MACE-MPA-0 (machine-learned potential) predicts that CoZrP2 (P4/nmm) (+3% uniaxial strain along [001], other dimensions held) has a lowest optical phonon at the zone centre (negative if imaginary) of 40.27 cm⁻¹.
r2SCAN+D3(BJ) gives Al2GaInN4 (P-42m) (+4.5% [110]/[001] shear strain) a lowest optical phonon at the zone centre (negative if imaginary) of 159.8 cm⁻¹, a mean electronic relative permittivity of 5.199 and a long-wavelength refractive index (mean over directions) of 2.280.